{"compound": "(112̄0) rhombohedral ordered In₀.₆Al₀.₄As surface", "space_group": "R3m, rhombohedral", "system": "film 4.2 angstroms in thickness", "method": "r2SCAN meta-GGA", "mean distance to the nearest neighbour [Å]": 2.491, "distance between the film's outermost nuclei [Å]": 2.831, "shortest distance between two atoms [Å]": 2.384}